At the HSE06 level, a Ca–S defect pair (Ca_Hf–S_O) in baddeleyite-type hafnia (charge +1, spin 1/2, on the O site with 3 Hf at a mean 2.08 Å, about C1 symmetry, nucleus: S with 1 O at 1.64 Å, 2 Hf at 2.50 to 2.60 Å and 1 Ca at 2.68 Å, part of the defect and with the most spin) (remark: this charge is never the stable one; the sign means little, as η is near 1) shows a quadrupole coupling eQVzz/h of ³³S of -48.3 MHz and a field-gradient asymmetry η of 0.91.